First-principles data

According to r2SCAN, Sr2MgSb2 (Cmc21) (-0.8% uniaxial strain along [001]) has a lowest optical-branch frequency at the BZ center (negative for an imaginary mode) of 60.90 cm^-1.

According to r2SCAN, B1 cadmium oxide (-1.2% isotropic strain within the (001) plane) has a lowest optical-branch frequency at the BZ center (negative for an imaginary mode) of 226.2 cm^-1.

At the r2SCAN level, Al2TaAsO8 (Cmmm) shows a lowest optical-branch frequency at the BZ center (negative for an imaginary mode) of -54.29 cm^-1, a ⟨ε∞⟩ of 4.126 and a long-wavelength index of refraction (isotropic average) of 2.031.

According to PBEsol, HfZrCo2As2 (P-4m2) has a lowest optical-branch frequency at the BZ center (negative for an imaginary mode) of 124.0 cm^-1.

According to r2SCAN, RbCl3 (R-3m) has a lowest optical-branch frequency at the BZ center (negative for an imaginary mode) of 49.00 cm^-1.

At the MACE-MPA-0 (machine-learned potential) level, Sr6AlFeO2 (Fm-3m) (-1.5% uniaxial strain along [111], other dimensions held) shows a lowest optical-branch frequency at the BZ center (negative for an imaginary mode) of -35.15 cm^-1.

According to MACE-MPA-0 (machine-learned potential), L10 VIr (P4/mmm) (+1.8% shear deformation between [110] and [001]) has a lowest optical-branch frequency at the BZ center (negative for an imaginary mode) of 103.5 cm^-1.

According to PET-OMAD-S (machine-learned potential), MgSnP2O8 (C2/m) has a lowest optical-branch frequency at the BZ center (negative for an imaginary mode) of 146.3 cm^-1, a lattice thermal conductivity at 300 K, averaged over x, y and z of 6.821 W/(m·K) and a mean phonon thermal conductivity κph at 300 K, excluding phonon-isotope scattering of 6.908 W/(m·K).

According to MACE-MPA-0+D3(BJ) (machine-learned potential), SrCa2Se3 (P-3m1) has a lowest optical-branch frequency at the BZ center (negative for an imaginary mode) of 83.80 cm^-1.

At the HISS level, La2ZnAl3 (R-3m) (using the Sc2ZnAl3 cell parameters) shows a lowest optical-branch frequency at the BZ center (negative for an imaginary mode) of 139.1 cm^-1.

According to PBEsol, Ti6PtPd (Pm-3) has a lowest optical-branch frequency at the BZ center (negative for an imaginary mode) of 125.6 cm^-1, an electron-phonon coupling strength λ of 0.716 and an electron MFP at 300 K of 1.756 nm.

At the PET-MAD-S 1.6 (machine-learned potential) level, ZnAgGaTe3 (Cm) shows a lowest optical-branch frequency at the BZ center (negative for an imaginary mode) of 36.56 cm^-1, a lattice thermal conductivity at 300 K, averaged over x, y and z of 3.860 W/(m·K) and a mean phonon thermal conductivity κph at 300 K, excluding phonon-isotope scattering of 3.901 W/(m·K).

At the r2SCAN level, InGa4BSb6 (P3m1) shows a lowest optical-branch frequency at the BZ center (negative for an imaginary mode) of 28.72 cm^-1.

According to PBEsol, BaLu2ZnSe5 (I4/mcm) has a lowest optical-branch frequency at the BZ center (negative for an imaginary mode) of 51.02 cm^-1.

At the r2SCAN+D3(BJ)-ATM level, Mg2SiO4 (I-42d) (at 1.5 GPa) shows a lowest optical-branch frequency at the BZ center (negative for an imaginary mode) of 141.7 cm^-1, a ⟨ε∞⟩ of 2.678, a long-wavelength index of refraction (isotropic average) of 1.636 and a birefringence (ne − no) of -0.016. As measured, Mg2SiO4 (forsterite, Pnma) at ambient pressure has a size of the birefringence of 0.035 (at 589 nm). As measured, Mg2SiO4 (olivine) at ambient pressure has a refractive index of 1.651 (at 589 nm, mean index).

At the HSE06 level, Be3ZnSeTe3 (Pm) (-1% isotropic strain within the (100) plane) shows a lowest optical-branch frequency at the BZ center (negative for an imaginary mode) of 57.51 cm^-1.